First-principles data

[DFT (r2SCAN)] K₂Pt₂Ge in C222₁: phonon-limited resistivity at 300 K = 44 μΩ cm
[DFT (r2SCAN)] MgRhGe in P4/nmm: phonon-limited resistivity at 300 K = 25 μΩ cm
[DFT (r2SCAN)] Co₂Sn₅ in C2/c: phonon-limited resistivity at 300 K = 49 μΩ cm
[DFT (PBEsol)] Sc₃B₃N in P-3m1: phonon-limited resistivity at 300 K = 16 μΩ cm
[DFT (r2SCAN)] Y₂PaRu₂ in C2/c: phonon-limited resistivity at 300 K = 330 μΩ cm
[DFT (r2SCAN)] CaAg₅ in P6/mmm: phonon-limited resistivity at 300 K = 7 μΩ cm
[DFT (r2SCAN)] Sc₃O₄ in Cmcm: phonon-limited resistivity at 300 K = 58 μΩ cm
[DFT (r2SCAN)] KHg in P-1: phonon-limited resistivity at 300 K = 45 μΩ cm
[DFT (r2SCAN)] Ni₃Be₂Si₄ in Imm2: phonon-limited resistivity at 300 K = 15 μΩ cm
[DFT (r2SCAN)] ScCuAl₄ in I4/mmm: phonon-limited resistivity at 300 K = 11 μΩ cm
[DFT (r2SCAN)] Li₂BC₅ in Cmcm: phonon-limited resistivity at 300 K = 6 μΩ cm
[DFT (PBEsol)] Sc₂SnN in P6₃/mmc: phonon-limited resistivity at 300 K = 14 μΩ cm
[DFT (PBEsol)] CuIrTe2 in P-3m1: phonon-limited resistivity at 300 K = 25 μΩ cm
[DFT (r2SCAN)] Zr₄BeB₃N₂ in R3m: phonon-limited resistivity at 300 K = 22 μΩ cm
[DFT (r2SCAN)] CaAu₄Zn₂ in I4/mmm: phonon-limited resistivity at 300 K = 17 μΩ cm
[DFT (r2SCAN)] Sc₂InN in P6₃/mmc: phonon-limited resistivity at 300 K = 22 μΩ cm
[DFT (r2SCAN)] LiDy₂Rh in Fm-3m: phonon-limited resistivity at 300 K = 18 μΩ cm
[DFT (r2SCAN)] Y₂Au₂Sn in P4₂/mnm: phonon-limited resistivity at 300 K = 44 μΩ cm
[DFT (r2SCAN)] Ni₂BeSi₂ in P-3m1: phonon-limited resistivity at 300 K = 7 μΩ cm
[DFT (r2SCAN)] Zr₆PtPb in Pm-3: phonon-limited resistivity at 300 K = 81 μΩ cm
[DFT (r2SCAN)] Ac₃AsSe₂ in Immm: phonon-limited resistivity at 300 K = 20 μΩ cm
[DFT (r2SCAN)] Zr₂NbBeB₅ in Amm2: phonon-limited resistivity at 300 K = 10 μΩ cm
[DFT (PBEsol)] LiZn₃ in R32: phonon-limited resistivity at 300 K = 10 μΩ cm
[DFT (r2SCAN)] Y₂Cu₃Zn₈Al₆ in R-3m: phonon-limited resistivity at 300 K = 17 μΩ cm
[DFT (PBEsol)] YAlSi in Cmcm: phonon-limited resistivity at 300 K = 17 μΩ cm
[DFT (PBEsol)] Sc₂CuN in P4/mmm: phonon-limited resistivity at 300 K = 25 μΩ cm
[DFT (r2SCAN)] MgHfTaN₃ in P-6m2: phonon-limited resistivity at 300 K = 77 μΩ cm
[DFT (r2SCAN)] Zr₃TiNbBeB₉ in P3m1: phonon-limited resistivity at 300 K = 9 μΩ cm
[DFT (PBEsol)] Mo₂RuAl₄B₂ in Cmmm: phonon-limited resistivity at 300 K = 36 μΩ cm
[DFT (PBEsol)] SrCaN in R3m: phonon-limited resistivity at 300 K = 11 μΩ cm
[DFT (r2SCAN)] Th2NiC2 in I4/mmm: phonon-limited resistivity at 300 K = 28 μΩ cm
[DFT (r2SCAN)] Hf₃Ti₂SnB₈ in P-6m2: phonon-limited resistivity at 300 K = 10 μΩ cm